Computed values

According to ωB97M-V//r2SCAN+rVV10, dichlorobis(cyclopentadienyl)hafnium adsorbed on a full inhibitor layer of (dimethylamino)trimethylsilane (bound by SiMe3(NMe2) + H* → SiC3H9* + C2H7N; 2.5 per nm²), less one molecule per cell, on amorphous HfO2 with 6.7 OH per nm² (1.19 nm² cell) (remark: not checked against measurements; one patch of a glass that a learned potential made) has an energy change on adsorption of the intact molecule (negative if bound) of -1.24 eV.
At the optB88-vdW//r2SCAN+rVV10 level, (ethylcyclopentadienyl)(pyrrolyl)ruthenium adsorbed on amorphous SiO2 with 4.1 OH per nm² (1.45 nm² cell) (remark: not checked against measurements; one patch of a glass that a learned potential made; the slab has a lower form) shows an energy change on adsorption of the intact molecule (negative if bound) of -1.76 eV.
At the rev-vdW-DF2//r2SCAN+rVV10 level, MoF6 adsorbed on O-precovered W(110) (θ = 0.5 ML, threefold hollows, 2×1 structure) (1.13 nm² cell) (remark: not checked against measurements; includes a rearrangement of the surface) shows an energy change on adsorption of the intact molecule (negative if bound) of -1.22 eV.
At the ωB97M-V//r2SCAN+rVV10 level, butyltrihydroxysilane adsorbed on a-Si3N4 with 4.3 NH2/nm² and 4.3 NH/nm² (1.16 nm² cell) (remark: not checked against measurements; one patch of a glass that a learned potential made; the slab has a lower form) shows an energy change on adsorption of the intact molecule (negative if bound) of -1.42 eV.
According to r2SCAN+rVV10, Mo(CO)6 adsorbed on a full inhibitor layer of HCOOH (bound by HCOOH → CHO2* + ½ H2; 7.2 per nm²) on bare Mo(110) (1.54 nm² cell) (remark: not checked against measurements) has an energy change on adsorption of the intact molecule (negative if bound) of -0.39 eV.
According to optB88-vdW//r2SCAN+rVV10, MoOF4 adsorbed on a full inhibitor layer of (dimethylamino)trimethylsilane (bound by SiMe3(NMe2) + H* → SiC3H9* + C2H7N; 2.7 per nm²), less one molecule per cell, on amorphous Al2O3 with 7.2 OH per nm² (1.11 nm² cell) (remark: not checked against measurements; one patch of a glass that a learned potential made; the slab has a lower form) has an energy change on adsorption of the intact molecule (negative if bound) of -1.47 eV.
At the r2SCAN+rVV10 level, tricarbonyl(2,3-dimethylbutadiene)ruthenium adsorbed on a full inhibitor layer of butylphosphonic acid (bound by BuPO3H2 → PC4H10O3* + ½ H2; 5.7 per nm²), less one molecule per cell, on clean (0001) facet of Ru (1.57 nm² cell) (remark: not checked against measurements; the reference layer relaxed to a lower form) shows an energy change on adsorption of the intact molecule (negative if bound) of -0.45 eV.
At the RPBE//r2SCAN+rVV10 level, dicarbonyl(methylcyclopentadienyl)(nitrosyl)molybdenum adsorbed on clean (111) facet of Cu (0.88 nm² cell) (remark: not checked against measurements) shows an energy change on adsorption of the intact molecule (negative if bound) of 1.19 eV.